rhombohedral Zr4MoC5 (R-3m), tantalum-on-zirconium substitution (site 1 of 2), substitution level 1/12
functional: MACE-MPA-0 (machine-learned potential)
substitutional energy: 0.38 eV

orthorhombic ordered WS0.5Se1.5 (Pmn21), neutral selenium monovacancy (site 2 of 3), supercell size: 24 atoms, reference: pure elements
functional: rev-vdW-DF2
ΔEf: 2.89 eV

2H-NbSe2 (P63/mmc), neutral Se vacancy, 24-atom cell, Nb-rich
functional: MACE-MPA-0 (machine-learned potential)
remark: doubtful: it includes the strain energy of another functional's geometry
ΔEf: 1.60 eV

CrPS4 (C2/m), sheet, 1 layer
functional: r2SCAN
remark: doubtful: it includes the strain energy of another functional's geometry
enthalpy of formation: -0.62 eV/atom

rhombohedral ordered MgS0.5Se0.5 (R3m), (11-20) facet, d_slab = 4.1 Å
functional: PBEsol+D3(BJ)
ionization energy: 6.08 eV

Sr3ZrTi2O9 (Cmmm)
functional: RPBE
remark: doubtful
reciprocal of the direction-averaged inverse hole effective mass: 1.415 m_e

monoclinic ordered In0.75Ga0.25Se (Pm), 2D sheet, number of layers: 2
functional: PBE+D3(BJ)
effective mass of electrons: 0.15 m_e

In2GaAlN4 (P3m1), neutral Al-on-Ga antisite, 32-atom cell
functional: PBE
mean radial displacement of the defect's first coordination shell (positive outward): -0.054 Å
displacement d_max of the most displaced host atom: 0.058 Å